Q: What does HISS give for interstitial O in a-InGaZnO4 at a reduced density of 5.24 g/cm³ (at a site where it rests at charge 0 as a peroxide ion, with O bonded to Ga at 1.86 Å, In at 2.18 Å, and O bonded to Zn at 2.02 Å, In at 2.18 Å, Fermi level at the conduction band minimum, against ½O2) (remark: a learned potential made the glass; not checked against measurements, and a related check on crystals missed; one site in one model)?
A: The formation energy (charge 0) is 0.75 eV and the formation energy (charge -2) is -1.72 eV.

Q: What does RPBE//r2SCAN+rVV10 give for the reaction O-Si(nPr)Cl2* + H2O → O-Si(nPr)Cl(OH)* + HCl (co-reactant's ligand exchange; following O-H* + Si(nPr)Cl3 → O-Si(nPr)Cl2* + HCl; the grafted Si is bonded to one O of the surface) on a-SiO2 with 4.1 OH/nm² (lateral cell area of 1.45 nm²) (remark: r2SCAN+rVV10 missed its lab check on barriers; a lower path may exist; one patch of a glass that a learned potential made)?
A: The activation barrier (from the adsorbed state) is 0.89 eV, the transition-state energy (relative to the separated reactants) is 0.83 eV and the reverse barrier (from the adsorbed products) is 0.86 eV.